DFT results

Q: What does rev-vdW-DF2 give for the transition state for diffusion of O into the Si/Ti-terminated C54-TiSi2(131) surface (axes a < b < c, the most weakly bound atom of an adsorbed layer of 5.4 O atoms/nm² (4 per cell), with the others left on the surface, between its most stable site on the surface and that up to 2.15 Å deep) (remark: the saddle leads to a state with another adatom moved)?
A: The vertical position of O above the clean surface's outermost atoms is -0.47 Å, the d_min(O–Si) is 1.75 Å, the d_min(O–Ti) is 1.97 Å, the distance from O to its nearest O neighbor in the adlayer is 2.58 Å and the atoms-in-molecules (AIM) charge of oxygen is -1.49 e.